compound; symmetry; theory; remark; transverse elastic wave velocity in the polycrystal [km/s]; elastic Debye temperature θD [K]
Hg6S2TeSe3; P1, no. 1; PET-MAD-S 1.6 (machine-learned potential); -; 1.295; 140.9
AlZnAgS3; Cm, no. 8; PBEsol; -; 2.513; 308.7
AgZnAu4Cd2Ba2; C222, no. 21; MACE-MPA-0 (machine-learned potential); -; 1.255; 142.8
Mn9Co2Pt; P-3m1; PBEsol; -; 3.850; 579.8
AuAgSrBaO4; P-1, no. 2; PBEsol; -; 2.014; 265.1
Ga3BP4; R3m, no. 160; PBEsol; -; 3.887; 490.4
CoMn2; P-3m1, no. 164; PBEsol; doubtful; 3.480; 516.7
BiCd3I3; Pm, no. 6; r2SCAN; -; 0.955; 90.90
Cd3MnTe4; P-43m, no. 215; PET-OMat-S (machine-learned potential); not the ground state; 1.485; 152.1
CoWZrSi2; I-4m2, no. 119; BEEF-vdW; -; 2.568; 346.3
Li4K4SeSTe2; I4mm, no. 107; PET-OMAD-S (machine-learned potential); -; 2.162; 241.9
RhRu3; Pm-3m, no. 221; PET-OMAD-S (machine-learned potential); -; 4.077; 566.1